Calculated properties

| formula | symmetry | case | theory | ⟨dNN⟩ [Å] | geometric slab thickness excluding atomic radii [Å] | min. internuclear distance [Å] |
|---|---|---|---|---|---|---|
| (010)-oriented monoclinic In2 P1 Sb1 surface | Cm, monoclinic | film thickness 6.6 Å | DFT-HSE06 | 2.614 | 5.133 | 2.511 |
| (110)-oriented tetragonal Ir5 Ta1 W4 surface | P4/mmm, tetragonal | film thickness 5.9 Å | DFT-r2SCAN | 2.692 | 4.056 | 2.652 |
| (110)-oriented tetragonal Bi2 Ga1 surface | I4/mmm, tetragonal | film thickness 13.2 Å | DFT-r2SCAN | 3.009 | 10.98 | 2.960 |
| PrMnSi | P4/nmm | (100) surface, 3.9 Å film | DFT-PBEsol | 2.549 | 2.216 | 2.369 |
| (11-20)-oriented trigonal Ni1 Pt2 Ru3 surface | P3m1, trigonal | film thickness 4.1 Å | DFT-PBEsol | 2.436 | 2.689 | 2.281 |
| (010)-oriented orthorhombic Cd3 Hg1 S4 surface | Pmn2_1, orthorhombic | film thickness 14.3 Å | DFT-HSE06 | 2.503 | 12.46 | 2.403 |
| (10-10)-oriented trigonal Cu2 Ni1 Zn3 surface | P-3m1, trigonal | film thickness 7.1 Å | DFT-r2SCAN | 2.446 | 5.543 | 2.404 |
| (100)-oriented tetragonal Ba1 O1 Sb2 Sr3 surface | I4mm, tetragonal | film thickness 5.0 Å | DFT-r2SCAN | 2.808 | 4.813 | 2.381 |
| (001)-oriented monoclinic In1 Pd2 Sb1 surface | P2_1/c, monoclinic | film thickness 6.1 Å | DFT-PBEsol | 2.618 | 5.384 | 2.585 |
| (100)-oriented tetragonal As1 Y1 Zr1 surface | P4/nmm, tetragonal | film thickness 4.1 Å | DFT-r2SCAN | 2.815 | 2.138 | 2.810 |
| (10-10)-oriented trigonal Co7 Ti5 surface | P-3m1, trigonal | film thickness 12.4 Å | DFT-PBEsol | 2.394 | 11.08 | 2.217 |
| (101)-oriented ThCr2Si2-type BaRu2As2 surface | - | film thickness 3.9 Å | DFT-r2SCAN | 2.589 | 2.846 | 2.345 |